{"formula": "interstitial O near the a-HfO2/a-InGa3Zn2O8 interface", "case": "3.4 Å into the amorphous HfO2 from interface 2, bonded to 2 Hf + 1 O at charge +2, bonded to 3 Hf at charge -2", "xc": "TASK", "remark": "one site in one model; shallow levels aren't counted; includes a wider rearrangement of the stack; the defect moves or rebonds away from this site; its depth differs with its charge", "stable charge with the Fermi level at the VBM of amorphous InGa3Zn2O8 [e]": 1, "stable charge with the Fermi level at the CBM of amorphous InGa3Zn2O8 [e]": -2}
{"formula": "(100) surface of MgO, initially bare, where 0.7 O per nm² are each replaced by 2 F", "case": "recoil ejection of F from the surface, kick along the outward normal to the F atom, which has 2 F-Mg bonds to the surface and is outermost, 1.41 nm² cell at 0 K", "xc": "RPBE on r²SCAN geometries", "remark": "not checked against measurements", "frozen-atom removal energy (to take neutral F far away with every atom frozen) [eV]": 6.53}
{"formula": "Q³ α-cristobalite SiO2(101) surface (4.9 SiOH nm⁻²)", "case": "gain peak (mostly the C-H stretch of CH bonded to two C and Hf) in the infrared difference spectrum (after less before, reacting groups only, field normal to the surface, 20 cm-1 line width) of the step O-H* + HfCp2Me2 → O-Hf(C5H5)2Me* + CH4, 1.6 nm² cell", "xc": "r²SCAN+rVV10", "remark": "such values missed their lab check in r2SCAN+rVV10; the product may have lower forms", "harmonic wavenumber [cm-1]": 3237}
{"formula": "diamond cubic silicon", "case": "defect pair of a bismuth substitutional and a tellurium substitutional, net spin 1 μB at charge +2 and 0 μB at charge +1", "xc": "HISS", "remark": "one charge is never the lowest (negative U); it has rearranged away from the named sites; the pair isn't bound at some charges; such values missed their lab check", "vertical emission energy if radiative (electron capture at charge +2) [eV]": 0.62, "vertical photoionization energy (hole release from charge +2) [eV]": 0.80}
{"formula": "hydroxylated monoclinic ZrO2 (-111) facet with 4.5 μ-OH groups per nm²", "case": "C atom (bonded to 2 H, C and S) of intact adsorbed BuSH, coverage 0.75 per nm²", "xc": "HSE06 ΔSCF on r²SCAN+rVV10 geometries", "remark": "not checked against measurements; at best metastable, as a reacted form is lower; a bond of the surface opens", "core-level C 1s binding-energy shift (relative to C bonded to 2 H, C and S in gaseous BuSH) [eV]": -1.14}
{"formula": "amorphous In-Ga-Zn oxide (In:Ga:Zn = 2:3:1)", "case": "O atom (neighbours Ga at 2.05 Å (which has 5 O), In at 2.14 Å (5 O), In at 2.16 Å (6 O), In at 2.25 Å (4 O); 5.12 Å from the defect) at an O vacancy with one H 6.0 Å away (charge 0; as H on metal; the missing O was bonded to 1 In and 2 Ga; the metals nearest to the vacant site are In at 2.0 Å, Zn at 2.2 Å, Ga at 2.5 Å, Ga at 3.0 Å and In at 3.1 Å)", "xc": "DFT (r2SCAN)", "remark": "a learned potential made the glass; this form is never the stable one in HSE06", "net s spin on the atom (in its PAW sphere) [electrons]": 0.008, "net p spin on the atom (in its PAW sphere) [electrons]": 0.060}
{"formula": "perovskite CaTiO3 with 1 Ca replaced by Na and 1 Ti by Ta in a supercell of 8 formula units", "case": "one quasi-random cell, stress-free, space group P1, pseudocubic axes a ≤ b ≤ c", "xc": "PBEsol on r²SCAN+rVV10 geometries", "remark": "this method missed its lab check", "optical permittivity along a": 6.05, "optical permittivity along b": 6.01, "optical permittivity along c": 5.95}
{"formula": "monoclinic hafnium oxide", "sg": "P21/c, no. 14", "case": "defect pair of a nitrogen dopant on an oxygen site and a tantalum dopant on a hafnium site, charge +1, spin 1/2, on the O site with 3 Hf at a mean 2.08 Å, about C1 symmetry, nucleus: Hf with 6 O at 2.03 to 2.24 Å and 1 N at 2.22 Å, 2.22 Å from the atom with the most spin", "xc": "DD-PBE0 on HSE06 geometries", "remark": "this charge is never the stable one", "net spin on the atom (in its Voronoi cell) [electrons]": -0.006}